First-principles data

1. Y4Rh7Bi6 [Im-3m]: r2SCAN meta-GGA interband ε2 at 0.5 eV 62, interband ε2 at 0.75 eV 42, interband ε2 at 1 eV 31, interband ε2 at 1.25 eV 25, interband ε2 at 1.5 eV 25, interband ε2 at 2 eV 18
2. KVTeO5 [P2_1/c]: r2SCAN meta-GGA per-atom electron population of the occupied Te(5p) states 1.8, centre of gravity of the occupied Te 5p states with respect to the top of the valence band -4.14 eV, per-atom electron population of the occupied O(2p) states 4.9, centre of gravity of the occupied O 2p states with respect to the top of the valence band -2.19 eV
3. K2ScTe3O12 [R-3m]: r2SCAN meta-GGA magnetization 0.043 T, electron spin polarisation at εF -99 %
4. NiRu2Al3 [P4/mmm]: r2SCAN meta-GGA unscreened Drude ħω_p 5.49 eV, minimum principal-axis bare plasma energy ħω_p,min 4.41 eV, lowest plasmon energy 22.01 eV, Q_LSP (−ε′/ε″) at 633 nm 0.13, solar absorptance αs (opaque) 41 %, visible light transmittance of a 10 nm film 40 %
5. TlCuPuSe3 [Cmcm]: r2SCAN+rVV10 volume 25.6 Å^3/atom
6. CsThReN4 [P2_1/m]: r2SCAN meta-GGA valence-band hole effective mass at an angle of 3° to a 3.2 m0, mh* along b 4.8 m0, hole effective mass at 3° from the normal to the ab plane 12 m0
7. Pd3GaSn [P21/m]: r2SCAN meta-GGA interband ε2 at 0.5 eV 57, interband ε2 at 0.75 eV 41, interband ε2 at 1 eV 42, interband ε2 at 1.25 eV 28, interband ε2 at 1.5 eV 23, interband ε2 at 2 eV 16
8. UNH [R-3m]: r2SCAN meta-GGA U atomic magnetic moment μ(U) 1.56 Bohr magnetons, N atomic magnetic moment μ(N) -0.12 Bohr magnetons
9. RbLiBeF4 [P63]: r2SCAN meta-GGA calculated bandgap energy 7.81 eV
10. Hg2BrF3 [C2/m]: r2SCAN+rVV10 electron effective mass m* 0.32 m0
11. LiEuAsS3 [P2_1/c]: r2SCAN meta-GGA average Bader volume of Li 4.0 Å³, average Bader volume of Eu 19.6 Å³, average Bader volume of As 18.9 Å³, average Bader volume of S 29.1 Å³
12. AuCr2Te4 [Fd-3m]: r2SCAN+rVV10 shortest Au–Te bond length 2.68 Å, shortest Cr–Te bond length 2.72 Å
13. Bi2(O2)F6 [P2_1/c]: r2SCAN shifted to the HSE06 gap refractive index n (λ → ∞) 1.69, optical dielectric constant 2.85, n(589 nm) 1.71, Δn (long-wavelength limit) 0.095, birefringence at a wavelength of 589 nm 0.100, Abbe number 42
14. Ba2NiAuN [P4/mmm]: r2SCAN meta-GGA orbital-resolved DOS at EF for Ba 5d (eV⁻¹ per Ba atom) 0.43, orbital-resolved DOS at EF for Ni 3d (eV⁻¹ per Ni atom) 0.57, orbital-resolved DOS at EF for Au 5d (eV⁻¹ per Au atom) 0.024, orbital-resolved DOS at EF for N 2p (eV⁻¹ per N atom) 0.28
15. Na2PaNp2Se6 [C2/m]: HSE06 hybrid DFT calculated smallest direct band-gap energy Eg,dir 2.05 eV
16. Fe7Ti5O18 [P1]: r2SCAN+U shifted to the HSE06 gap calculated onset–gap separation (E_onset − E_gap) 0.09 eV, photon energy at which the direct absorption coefficient reaches 10 μm⁻¹ 3.25 eV, direct contribution to the absorption coefficient at 589 nm 0.97 per μm, theoretical maximum power conversion efficiency of a 0.5 μm thick solar cell from direct absorption 27.2 %
17. BaCr2AsO10 [P-1]: r2SCAN meta-GGA elastic tensor component C11 51.7 GPa, elastic tensor component C12 26.4 GPa, elastic tensor component C13 18.5 GPa, elastic tensor component C22 80.2 GPa, elastic tensor component C23 28.2 GPa, elastic tensor component C33 60.1 GPa
18. Er5Ni2Te2 [Cmcm]: r2SCAN meta-GGA ratio of absorption cross-section to particle volume for a small sphere suspended in water at wavelengths of 400 to 700 nm 18 μm²/μm³, ratio of absorption cross-section to particle volume for a small sphere suspended in water at wavelengths of 700 to 1350 nm 7.5 μm²/μm³
19. LaNiCu4 [P-6m2]: r2SCAN meta-GGA orbital-resolved DOS at EF for La 5d (eV⁻¹ per La atom) 0.73, orbital-resolved DOS at EF for La 4f (eV⁻¹ per La atom) 0.054, orbital-resolved DOS at EF for Ni 3d (eV⁻¹ per Ni atom) 0.44, orbital-resolved DOS at EF for Cu 3d (eV⁻¹ per Cu atom) 0.12
20. Cu3NbSe2S2 [Cmm2]: r2SCAN shifted to the HSE06 gap index of refraction for a-polarized light (589 nm) 2.92, n (E ∥ b, λ = 589 nm) 2.84, refractive index at 589 nm for light polarized along c 2.86
21. BaPdIn [Pbcm]: r2SCAN meta-GGA barium electric field gradient (Vzz) -9.37 ×10²¹ V/m², electric field gradient asymmetry η at the barium nucleus 0.04, unsigned quadrupole coupling constant (QCC) of Ba 53.4 MHz, highest ν_NQR(Ba) 26.7 MHz, palladium electric field gradient (Vzz) 9.97 ×10²¹ V/m², electric field gradient asymmetry η at the palladium nucleus 0.05
22. ScPt6Sb [P4/mmm]: r2SCAN meta-GGA calculated band gap with SOC 0.00 eV
23. Hf2IrN2 [I4/mmm]: r2SCAN meta-GGA shortest Ir–N bond length 2.11 Å, shortest Hf–N bond length 2.22 Å
24. Rb3Bi2UTe6 [C2/m]: r2SCAN+rVV10 modulus of the U atomic spin moment with SO coupling 2.64 Bohr magnetons